Crystal  Symmetry  Functional  Other spins edge below the valence band top [eV]  Other spins edge above the conduction band bottom [eV]
V2OF5  P1  r2SCAN+U  0.01  0.26
orthorhombic Fe3O4  Imma  r2SCAN+U  0.94  0.77